DFT results

r²SCAN predicts that the (10-10) facet of hexagonal Sc₆MnAs₂ (P-62m) (18.7 Å slab) has a WF of 3.00 eV.
SOGGA11 predicts that monoclinic Mg₅Ag₅Zn₂ (C2/m) has a density of states within about 0.4 eV of the Fermi energy of 0.329 states/eV per atom.